Simulation summary

r2SCAN+U gives monoclinic VAs2O7 (P2_1, monoclinic) a mean V spin magnetic moment including the spin polarization it induces of 1 Bohr magnetons.

DFT (r2SCAN) predicts that rhombohedral Ba3AgPdO6 (barium silver palladium oxide) (R-3c, rhombohedral) has a mean Ag spin magnetic moment including the spin polarization it induces of 0.99 Bohr magnetons.

r2SCAN+U predicts that hexagonal MnYO3 (P6_3cm, hexagonal) has a mean Mn spin magnetic moment including the spin polarization it induces of 4 Bohr magnetons.

r2SCAN+U predicts that K2Co(OH)6 (R-3) has a mean Co spin magnetic moment including the spin polarization it induces of 1 Bohr magnetons.

DFT (r2SCAN) predicts that cubic intermetallic Sr3Co4Sn4 (I-43m, cubic) has a mean Co spin magnetic moment including the spin polarization it induces of 1.52 Bohr magnetons.

DFT (r2SCAN) predicts that orthorhombic AgSeO4 (Pnma, orthorhombic) has a mean Ag spin magnetic moment including the spin polarization it induces of 0.60 Bohr magnetons.

DFT (r2SCAN) gives cubic AcCrO3 (actinium chromium oxide) (Pm-3m, cubic) a mean Cr spin magnetic moment including the spin polarization it induces of 2.93 Bohr magnetons.

r2SCAN+U gives SrEu(OH)2Br2 (Cm) a mean Eu spin magnetic moment including the spin polarization it induces of 6.99 Bohr magnetons.

DFT (r2SCAN) gives Ag2NiTi2S6 (P-31m) a mean Ni spin magnetic moment including the spin polarization it induces of 2 Bohr magnetons.

DFT (r2SCAN) gives monoclinic Sr2MgReO6 (strontium magnesium rhenium oxide) (C2/m, monoclinic) a mean Re spin magnetic moment including the spin polarization it induces of 0.99 Bohr magnetons.

DFT (r2SCAN) predicts that RbFe2Te3 (Cmcm) has a mean Fe spin magnetic moment including the spin polarization it induces of 3.68 Bohr magnetons.

DFT (r2SCAN) predicts that MnTaWO6 (P42nm) has a mean Mn spin magnetic moment including the spin polarization it induces of 4.79 Bohr magnetons and a mean W spin magnetic moment including the spin polarization it induces of 0.94 Bohr magnetons.

r2SCAN+rVV10 predicts that orthorhombic AgF2 (silver fluoride) (Pbcn, orthorhombic) has a mean Ag spin magnetic moment including the spin polarization it induces of 0.70 Bohr magnetons.

r2SCAN+rVV10 gives cubic N2H8ReBr6 (Fm-3m, cubic) a mean Re spin magnetic moment including the spin polarization it induces of 3 Bohr magnetons.

DFT (r2SCAN) gives tetragonal intermetallic LaYTi (P4/nmm, tetragonal) a mean Ti spin magnetic moment including the spin polarization it induces of 0.67 Bohr magnetons.

DFT (r2SCAN) gives rhombohedral NaCa3IrO6 (sodium calcium iridium oxide) (R-3c, rhombohedral) a mean Ir spin magnetic moment including the spin polarization it induces of 1.92 Bohr magnetons.

DFT (r2SCAN) predicts that ScTi6Sn4 (R-3m) has a mean Ti spin magnetic moment including the spin polarization it induces of 1.06 Bohr magnetons.

DFT (r2SCAN) gives rhombohedral Mg2CoCr3S8 (magnesium cobalt chromium sulfide) (R-3m, rhombohedral) a mean Cr spin magnetic moment including the spin polarization it induces of 3 Bohr magnetons.

r2SCAN+U predicts that orthorhombic Rb2CrCl5·H2O (Pnma, orthorhombic) has a mean Cr spin magnetic moment including the spin polarization it induces of 3 Bohr magnetons.

DFT (r2SCAN) gives tetragonal SrFeRhSi2 (strontium iron rhodium silicide) (I-4m2, tetragonal) a mean Fe spin magnetic moment including the spin polarization it induces of 1.69 Bohr magnetons.

DFT (r2SCAN) gives cubic AgGaCr4Se8 (silver gallium chromium selenide) (F-43m, cubic) a mean Cr spin magnetic moment including the spin polarization it induces of 3 Bohr magnetons.

DFT (r2SCAN) predicts that orthorhombic intermetallic YFeSn3 (Amm2, orthorhombic) has a mean Fe spin magnetic moment including the spin polarization it induces of 2.53 Bohr magnetons.

r2SCAN+U predicts that Zn2V3O8 (P63mc) has a mean V spin magnetic moment including the spin polarization it induces of 1 Bohr magnetons.

DFT (r2SCAN) predicts that monoclinic Sr2BiRuO6 (strontium bismuth ruthenium oxide) (P2_1/c, monoclinic) has a mean Ru spin magnetic moment including the spin polarization it induces of 3 Bohr magnetons.

DFT (r2SCAN) gives orthorhombic AuAsF7 (Imma, orthorhombic) a mean Au spin magnetic moment including the spin polarization it induces of 1 Bohr magnetons.

DFT (r2SCAN) gives cubic Ca2Pt2O7 (calcium platinum oxide) (Fd-3m, cubic) a mean Pt spin magnetic moment including the spin polarization it induces of 0.96 Bohr magnetons.

r2SCAN+U predicts that AcCrO4 (I41/amd) has a mean Cr spin magnetic moment including the spin polarization it induces of 1 Bohr magnetons.

DFT (r2SCAN) gives orthorhombic NiO2F (C222_1, orthorhombic) a mean Ni spin magnetic moment including the spin polarization it induces of 1 Bohr magnetons.

r2SCAN+U+rVV10 gives trigonal Tl3Fe2Cl9 (thallium iron chloride) (P-3m1, trigonal) a mean Fe spin magnetic moment including the spin polarization it induces of 5 Bohr magnetons.

DFT (r2SCAN) gives Sr2ZrOsO6 (C2/m) a mean Os spin magnetic moment including the spin polarization it induces of 1.99 Bohr magnetons.

DFT (r2SCAN) gives monoclinic Tc2Cl8F (C2/m, monoclinic) a mean Tc spin magnetic moment including the spin polarization it induces of 2.47 Bohr magnetons.

DFT (r2SCAN) predicts that Y2Mg2In (Cmmm) has a mean Y spin magnetic moment including the spin polarization it induces of 0.77 Bohr magnetons.